DFT results

Compound; Symmetry; Case; Functional; Remark; Result
intermediate in the aqueous cleavage of the B-O bond of [B(OH)F2-OSiH3]⁻ (a cluster model of borosilicate glass) by H3PO4; -; "3 further explicit waters, etchant at 1 mol/L, dissociative path; at this point: with the bond broken and nothing in its place"; B3LYP-D4/C-PCM; -; B-O distance (bond to the leaving group) 2.557 Å
second saddle point on the path by which water cleaves the Ga–As bond of the GaAs model compound Ga(OH)2(H2O)-AsH2 in aqueous solution; -; "1 further explicit water, in pure water, hydrolysis; at this point: Ga-O forms and Ga-As breaks"; B3LYP-D4/C-PCM; -; "Ga-As distance (bond to the leaving group) 2.799 Å; magnitude of the imaginary frequency 74 cm-1; Ga-O distance (forming bond) 2.092 Å; angle between the forming bond and the bond to the leaving group 78 degrees"
O–Ar pair (neutral atoms, isolated); -; zero of energy at infinitely separated atoms, lowest electronic state obtained; scalar-relativistic CCSD(T); not checked against measurements; "interaction energy (1.4 Å apart) 3.322 eV; interaction energy (1.5 Å apart) 2.453 eV; interaction energy (1.6 Å apart) 2.025 eV; interaction energy (1.8 Å apart) 1.817 eV; interaction energy (2 Å apart) 1.073 eV; interaction energy (2.2 Å apart) 0.496 eV"
*C2H5 → *CH3CH + *H on the Al/Rh-terminated RhAl(110) facet; -; -; r2SCAN+rVV10//rev-vdW-DF2; not checked against measurements; reaction energy (each species adsorbed separately) 0.01 eV
α-aluminium oxide; R-3c; Cl on the O site complexed with an Al vacancy defect, charge +1, spin 1/2, about C1 symmetry, nucleus: Al with 6 O at 1.80 to 1.98 Å, 1.92 Å from the atom with the most spin; r2SCAN on HSE06 geometries; "the ground state is unsure; the isotropic part lacks core polarization"; "isotropic ²⁷Al hyperfine coupling a -12.1 MHz; axial ²⁷Al hyperfine coupling b (A∥ = a + 2b) 0.62 MHz"
the reaction cyclo[C(CHCH2)CHCHCHCHCH]* + O* → cyclo[C(CHCH)CHCHCHCHCH]* + OH* on Ru(10-15); -; -; rev-vdW-DF2; -; "C-H distance in the transition state (breaking bond) 1.42 Å; H-O distance in the transition state (forming bond) 1.27 Å; magnitude of the transition state's imaginary frequency (rigid slab) 1622 cm-1; net Bader charge on the adsorbate in the transition state -1.31 e; zero-point correction to the forward barrier -0.17 eV"
amorphous In-Ga-Zn oxide (In:Ga:Zn = 1:2:1); -; "O atom (bonded to 1 In, 1 Ga and 1 Zn; to 1 In, 1 Ga and 2 Zn without the defect; 2.77 Å from the defect) at interstitial H (charge -1; as H on metal; nearest metals Zn at 1.6 Å, Ga at 1.8 Å, In at 3.1 Å, Ga at 3.2 Å and Ga at 3.2 Å)"; LAK on r2SCAN geometries; "such values missed their lab check; a learned potential made the glass; usually not the lowest form at this charge"; quadrupole coupling C_Q of ¹⁷O 4.46 MHz
F_O in amorphous In-Ga-Zn-O (In:Ga:Zn = 1:4:1); -; O site originally coordinated by two Zn (1.96, 1.98 Å), Ga (2.02 Å) and In (2.17 Å), E_F at the CBM, referenced to ½F2 and ½O2; HSE06 (relaxed in HSE06); "a learned potential made the glass; not checked against measurements; one site in one model"; formation energy (charge -1) -0.03 eV
W2C (tungsten semicarbide); P-31m; bound H–vacancy pair, with the vacancy on the W site,, H neighboring 3 W and 1 C, vacancy creation included, reference states: H2(g) for added H, elemental tungsten for removed W; r²SCAN; not checked against measurements; "solution energy (without zero-point energy) 1.27 eV; solution energy (with zero-point energy) 1.33 eV"
F on O's site in amorphous In-Zn oxide (In:Zn = 1:2); -; at an O site originally bonded to Zn at 1.95 Å, Zn at 2.03 Å, In at 2.12 Å, In at 2.51 Å, Fermi level at the conduction band minimum, against ½F2 and ½O2; HSE; "a learned potential made the glass; not checked against measurements; one site in one model"; "formation energy (charge +1) -1.53 eV; formation energy (charge -1) 0.41 eV"
(0001) surface of β-Si3N4 bearing 6.0 NH2 and 6.0 NH per square nanometer; -; "band of the rock of NH2 bonded to N (mixed with the bend of NH bonded to Mo and N; one mode per cell) at the reacting site after the step N-MoF5* + N2H4 → N-MoF4(NHNH2)* + HF (earlier: MoF6 binds at N-H and loses F as HF; one surface proton had also moved), 1.5 nm² surface cell"; r2SCAN+rVV10; "such values missed their lab check in r2SCAN+rVV10; the product may have lower forms"; "harmonic wavenumber 1222 cm-1; harmonic wavenumber with D in place of H 883 cm-1"
non-crystalline Ga2O3; -; "O atom (bonded to 3 Ga; 3.60 Å from the defect) at interstitial H (charge +1; as a hydroxyl; nearest metals Ga at 2.5 Å, Ga at 2.7 Å, Ga at 2.8 Å, Ga at 2.8 Å and Ga at 2.8 Å)"; r²SCAN; "such values missed their lab check; a learned potential made the glass"; "quadrupole coupling C_Q of ¹⁷O 6.13 MHz; field-gradient asymmetry η 0.22"
Al on Hf's site in a stack of monoclinic HfO2(010) between TiN(001) electrodes; -; 3.3 Å from the electrode's outer plane at interface 1, in the monoclinic HfO2, at a site bonded to 7 O, 9.4×10¹³ per cm²; r²SCAN; one site in one model; "number of Bader electrons that the electrode gains from the defect -0.50; length of the Al atom's shortest bond, to O 1.77 Å; Bader charge of the Al atom 2.59 e"
glassy Al2SiO5; -; reaction Si-O + HF → Si-F + H-O of one molecule with one Si-O bond, attack on Si bonded to 4 O, cleaving one typical 1.63 Å bond to O that bridges 2 Si at 170°; PBE0-D3(BJ) on r2SCAN+rVV10 geometries; "barely checked against measurements; a learned potential made the glass; other bonds change too; probably about 0.2 eV too low, to judge by coupled cluster on molecules; the search is unsure in glasses with a metal; the highest of 2 saddles; includes the molecule's move from another atom, where it may react more easily"; activation barrier (from the molecule's lowest state beside the bond) 1.30 eV
trigonal yttrium oxyfluoride; -; Ta in an interstitial position; DD-RSH-CAM; "a lower state may be missing; spin-orbit coupling matters here, and is left out; less sure for a partly filled d or f shell; an unsure finite-size correction; the host's gap may be too wide; this method missed its lab check"; "transition level above valence band (+5/+3) 3.86 eV; transition level below conduction band (+5/+3) 4.66 eV"
SiCl adsorbed on Mo(321); -; supercell area of 1.11 nm²; RPBE//rev-vdW-DF2; -; "mean formation energy per adsorbate (7.2 per nm², against SiH4(g), HCl(g) and H2(g)) -1.86 eV; mean formation energy per adsorbate (9.0 per nm², against SiH4(g), HCl(g) and H2(g)) -1.56 eV; mean formation energy per adsorbate (9.9 per nm², against SiH4(g), HCl(g) and H2(g)) -1.40 eV"